Calculated properties

## AuMgSr in Pnma, (010) facet, d_slab = 8.9 Å
HSE06 results
remark: doubtful
density of electronic states g(E) within roughly 0.2 eV on either side of the Fermi level: 0.401 states/eV per atom

## YAgAl in P-6m2
r2SCAN results
density of electronic states g(E) within roughly 0.2 eV on either side of the Fermi level: 0.432 states/eV per atom

## CoIrSrB2 in I-4m2, (100) facet, d_slab = 7.5 Å
r2SCAN+rVV10 results
remark: doubtful
density of electronic states g(E) within roughly 0.2 eV on either side of the Fermi level: 0.380 states/eV per atom

## Co3V in P63/mmc, (0001) facet, d_slab = 12.0 Å
r2SCAN results
remark: doubtful
density of electronic states g(E) within roughly 0.2 eV on either side of the Fermi level: 0.548 states/eV per atom
spin polarisation in the vicinity of the Fermi level: -85.17 %
maximum atom-resolved spin moment: 1.728 μB